Calculations on H atom transfer from adsorbed CH3N to the Si-terminated NbSi2(10-12) surface, leaving CH2N* with RPBE//rev-vdW-DF2 (remark: not checked against measurements; the surface itself rearranges) yield an energy of reaction with all species adsorbed separately of 0.41 eV.
Calculations on the H_i–H_i complex in 4H-SiC (4H polytype, charge 0, C3v symmetry, local vibrational mode: the 3rd highest of 3, mainly a rattling of the whole H2 molecule) with r2SCAN yield a fractional contribution to the mode's kinetic energy from the defect's other hydrogen atom of 0.36, a fractional contribution of one of the defect's two hydrogen atoms to the kinetic energy of the mode of 0.34 and an angle between the c axis and the displacement of the other of the two H atoms in the defect of 0 °.
Calculations on the aqueous cleavage of the Si-O bond of Si(OH)2-O in the ring Si(OH)2O(SiH2O)3 (a cluster model of SiO2) by acid hydrolysis with H3O⁺ (3 further explicit waters, etchant at 1 mol/L, associative path) with r2SCAN-D4/SMD//B3LYP-D4 (remark: this method missed its lab check; probably too high, as the hydronium must stay beside the bond) yield an overall free-energy barrier ΔG‡ (25 °C, largest climb from the reactants or any earlier minimum) of 87.8 kJ/mol and a log10 of the reaction rate per bond in 1/s from the Eyring equation at 25 °C with 1 M etchant of -2.6.
With PBEsol ΔSCF on r2SCAN+rVV10 geometries, we obtain for an F atom (bonded to Ge of the surface) of reacted NF3 (split into F2N (on Ge) and F (on Ge)) on bare Ge(100), with buckled dimers (p(2×2)) (coverage 0.78 per nm²) (remark: other products may be lower) a F 1s binding energy (referenced to the vacuum level of the adsorbate-free surface, calibrated to one measured line) of 688.88 eV.
Calculations on a vacancy of O in α-Al2O3 in R-3c (charge +2) with r2SCAN yield a ⟨q_Bader⟩ over 4 Al atoms at 2.2 Å from the defect centre of 2.48 e, a ⟨q_Bader⟩ over 2 O atoms at 2.4 Å from the defect centre of -1.68 e, a ⟨q_Bader⟩ over 4 O atoms at 2.6 Å from the defect centre of -1.67 e, a ⟨q_Bader⟩ over 2 O atoms at 2.7 Å from the defect centre of -1.67 e, a ⟨q_Bader⟩ over 3 O atoms at 2.8 Å from the defect centre of -1.67 e and a Bader charge of one O atom 2.9 Å from the defect center of -1.67 e.
Calculations on a Si_N center in AlN (charge +2, spin 3/2, about C3v symmetry, nucleus: Al with 3 N at 1.84 Å and 1 Si at 2.39 Å, 2.39 Å from the atom with the most spin, mean of 3 alike) with DD-PBE0 on HSE06 geometries (remark: the isotropic part lacks core polarization) yield a ²⁷Al Fermi contact coupling A_iso of 14.9 MHz and a ²⁷Al dipolar hyperfine coupling b (A∥ = a_iso + 2b) of 6.77 MHz.
Calculations on an O atom (bonded to 3 Hf at 1.95 to 2.19 Å; 2.3 Å from the defect's centre; 3.9 Å into the amorphous HfO2 from the electrode's outer plane) at interstitial O (1.7 Å into the amorphous HfO2 from the electrode's outer plane) in a stack of TiN(001)/a-HfO2/TiN(001) stack with r2SCAN ΔSCF (remark: atoms' shifts narrowly missed their lab check; one small model of the interface; the stack has a lower, rebuilt form; includes a wider rearrangement of the stack; atoms move off their sites) yield a ΔBE (O 1s, same atom, with defect minus without) of -0.44 eV.
With rev-vdW-DF2, we obtain for the reaction H2O* + I* → HI* + OH* on Si-terminated PtSi(011) (axes b < a < c) an O-H bond length in the transition state (breaking bond) of 1.44 Å, a H···I distance in the TS geometry (bond making) of 1.76 Å, a modulus of the imaginary harmonic frequency of the transition structure on a rigid slab of 184 cm^-1, a Bader charge on the adsorbate in the transition state (net) of -0.65 e and a ZPE correction to Ea,fwd of -0.16 eV.
Calculations on an isolated pair of neutral K and Rh atoms (lowest electronic state found) with scalar-relativistic r2SCAN yield an energy separation of the two lowest-lying electronic configurations found at an internuclear distance of 2.2 Å of 0.22 eV.
With r2SCAN, we obtain for wurtzite-structure GaN containing 8.33 at.% zinc and 8.33 at.% zirconium relative to total cations (0 GPa, Ga40Zn4Zr4N48 quasirandom supercell, single configuration) (remark: not checked against measurements) a clamped static relative permittivity perpendicular to the c axis of 10.48 and a static dielectric constant along c at fixed strain of 13.07.
With r2SCAN + Boltzmann transport, we obtain for hcp Ru(11-20) under a thin melt-quenched SiO2 layer deposited with about 4 extra O atoms per nm² (41×10¹⁴ atoms/cm² in the layer, 2-sample average, 80 Å² lateral cell) (remark: this method missed its lab check; a learned potential made the layer) a surface diffuseness 1 − p (0 = fully specular) of 0.831, a one surface's contribution to (ρ − ρ0)d in a thick film, averaged over all current directions of 6.40 μΩ cm nm, a Δρ·d per surface, thick-film limit, I ∥ [0001] of 3.32 μΩ cm nm and a Δρ·d per surface, thick-film limit, I ∥ [1-100] of 9.48 μΩ cm nm.
Calculations on a Fe_i center in Si (charge 0, spin 1, about Td symmetry, nucleus: Si with 4 Si at 2.35 to 2.38 Å and 1 Fe at 2.74 Å, 2.74 Å from the atom with the most spin, mean of 6 alike) with HSE06 (remark: the isotropic part lacks core polarization) yield a weakest principal silicon-29 hyperfine coupling of -3.70 MHz, a ²⁹Si A-tensor principal component of second-largest magnitude of -7.11 MHz and a ²⁹Si HF tensor principal value Aii (largest in magnitude) of -7.67 MHz.